α-CsCl, F_i⁰ center, 32-atom cell by PBE+D3(BJ) -> net spin moment of the cell 1 μB, largest spin moment on one atom 0.359 μB
BiAgBa (space group P63/mmc, no. 194), H_i⁰ center, 24-atom cell by r2SCAN meta-GGA (remark: doubtful: the moment doesn't fit the electron count, so bands are partly filled on this k-mesh) -> net spin moment of the cell 0.505 μB, largest spin moment on one atom 0.068 μB
AlGaInP3 (space group Cm, no. 8), Al_P⁰ center (next to 2 Al, 1 Ga and 1 In), 36-atom cell by DFT (PBE) (remark: doubtful: the moment doesn't fit the electron count, so bands are partly filled on this k-mesh) -> net spin moment of the cell 1.793 μB, largest spin moment on one atom 0.137 μB
ordered Ge1.5Si1.5N4 (space group Pm, no. 6), V_Ge⁰ center (site 1 of 3), 28-atom cell by optB88-vdW -> net spin moment of the cell 4 μB, largest spin moment on one atom 0.587 μB
ordered Hf0.5Zr0.5Se2, V_Zr⁰ center in a sheet, 24-atom cell by DFT (PBEsol) (remark: doubtful: the moment doesn't fit the electron count, so bands are partly filled on this k-mesh) -> net spin moment of the cell 1.5 μB, largest spin moment on one atom 0.235 μB
ordered Ge0.7Si0.3 (space group P1, no. 1), V_Ge⁰ center (site 6 of 7), 30-atom cell by DFT (PBE) (remark: doubtful) -> net spin moment of the cell 0.141 μB, largest spin moment on one atom 0.008 μB
NbScN2Br2, C_N center (site 2 of 2) in a sheet, 25% C by DFT (PBE) (remark: doubtful: the moment doesn't fit the electron count, so bands are partly filled on this k-mesh) -> net spin moment of the cell 0.519 μB, largest spin moment on one atom 0.200 μB
InSc5N6 (space group P-3m1, no. 164), C_N center (site 3 of 3), 1 in 18 by DFT (PBEsol) (remark: doubtful) -> net spin moment of the cell 0.116 μB, largest spin moment on one atom 0.021 μB
TaNbO5 (space group P21/m), N substituting for O (next to 1 Nb and 1 Ta), 1 in 20 by r2SCAN meta-GGA -> net spin moment of the cell 1 μB, largest spin moment on one atom 0.588 μB
Al6As2PSb3 (space group P31m, no. 157), V_As⁰ center, 36-atom cell by DFT-LDA (remark: doubtful) -> net spin moment of the cell 0.000 μB, largest spin moment on one atom 0.000 μB
ordered InGa0.5Al0.5O3 (space group P-6m2, no. 187), Pb_In center, 1 in 8 by DFT (PBEsol) (remark: doubtful) -> net spin moment of the cell 0.125 μB, largest spin moment on one atom 0.021 μB
wurtzite InN, Ge_N center, 1 in 18 by PBE+D3 (remark: doubtful) -> net spin moment of the cell 0.905 μB
PbCa3F8 (space group Cmmm, no. 65), S_F center (next to 3 Ca, 6 F and 1 Pb), 1 in 16 by DFT (PBE) -> net spin moment of the cell 1 μB, largest spin moment on one atom 0.428 μB
ordered W0.5Mo0.5STe (space group P-6m2, no. 187), Re_Mo center, under -1.6% of biaxial strain in the (0001) plane (on the ordered crystal's own axes), 1 in 4 by DFT-LDA (remark: doubtful) -> net spin moment of the cell 0.250 μB, largest spin moment on one atom 0.124 μB
ordered In0.25Ga0.25Al0.5N (space group Cm, no. 8), Ga_i⁰ center, 32-atom cell by PBE0 (remark: doubtful) -> net spin moment of the cell 0.500 μB, largest spin moment on one atom 0.128 μB
ordered Mg0.5Zn0.5O (space group C2/m, no. 12), Au_Zn center (site 2 of 2), 1 in 6 by DFT (PBEsol) (remark: doubtful: the moment doesn't fit the electron count, so bands are partly filled on this k-mesh) -> net spin moment of the cell 0.525 μB, largest spin moment on one atom 0.224 μB
zinc blende AlAs (space group F-43m, no. 216), Al_As⁰ center, 32-atom cell by HSE06 hybrid DFT (remark: doubtful) -> net spin moment of the cell 0.250 μB, largest spin moment on one atom 0.019 μB
AlGa3In2Sb6 (space group P3m1, no. 156), V_In⁰ center (site 1 of 2), 36-atom cell by DFT-LDA (remark: doubtful: the moment doesn't fit the electron count, so bands are partly filled on this k-mesh) -> net spin moment of the cell 0.640 μB, largest spin moment on one atom 0.117 μB
Mn3Nb3Li4Te2O16 (space group Cm, no. 8), Mn_Li⁰ center (site 4 of 4), 28-atom cell by r2SCAN meta-GGA (remark: not the ground state) -> net spin moment of the cell 20 μB, largest spin moment on one atom 4.099 μB
TiLa2PbO6 (space group R-3, no. 148), Bi_Ti center, 1 in 4 by PBEsol+U (remark: doubtful) -> net spin moment of the cell 0.328 μB, largest spin moment on one atom 0.047 μB
PtCs2C2 (space group P-3m1, no. 164), V_Cs⁰ center, 30-atom cell by DFT (PBEsol) -> net spin moment of the cell 0.996 μB, largest spin moment on one atom 0.101 μB
TiSrO3 (space group R3m, no. 160), V_Ti⁰ center, 35-atom cell by DFT-LDA (remark: doubtful) -> net spin moment of the cell 3.999 μB
In2GaAl3N6 (space group Cm), neutral Al vacancy (site 2 of 3), 36-atom cell by revPBE+D3 -> net spin moment of the cell 3 μB, largest spin moment on one atom 0.227 μB
O3-NaRhO2 (space group R-3m), neutral Rh-on-Na antisite, under -3% of biaxial strain in the (0001) plane, 28-atom cell by r2SCAN meta-GGA -> net spin moment of the cell 2 μB, largest spin moment on one atom 1.589 μB
ordered AlP0.4As0.6 (space group Cm, no. 8), V_Al⁰ center (site 2 of 5), 30-atom cell by DFT (PBEsol) (remark: doubtful: the moment doesn't fit the electron count, so bands are partly filled on this k-mesh) -> net spin moment of the cell 0.552 μB, largest spin moment on one atom 0.129 μB
H4PF (space group P63mc), neutral H vacancy (next to 1 F), 36-atom cell by PBE+D3 -> net spin moment of the cell 1 μB, largest spin moment on one atom 0.407 μB
Na2KAsO4 (space group I-42m, no. 121), Sn_As center, 1 in 4 by SCAN -> net spin moment of the cell 1 μB, largest spin moment on one atom 0.190 μB
spinel Cr2CdS4, Cr_Cd⁰ center, 28-atom cell by r2SCAN meta-GGA -> net spin moment of the cell 28 μB, largest spin moment on one atom 3.270 μB
half-Heusler RuTaSb, W_Ta center, 1 in 8 by DFT (PBEsol) (remark: doubtful: the moment doesn't fit the electron count, so bands are partly filled on this k-mesh) -> net spin moment of the cell 0.777 μB, largest spin moment on one atom 0.345 μB
NiO (space group R-3m, no. 166), O_i⁰ center, 28-atom cell by DFT (PBE) -> net spin moment of the cell 0.001 μB, largest spin moment on one atom 1.316 μB
SbSeI (space group Pnma), As substituting for Se, 1 in 8 by PBE+D3(BJ) -> net spin moment of the cell 0.965 μB, largest spin moment on one atom 0.141 μB
ordered Hf0.5Zr0.5GeO4 (space group I-4m2, no. 119), V_Ge⁰ center (site 2 of 2), 36-atom cell by DFT (PBE) -> net spin moment of the cell 4 μB, largest spin moment on one atom 0.501 μB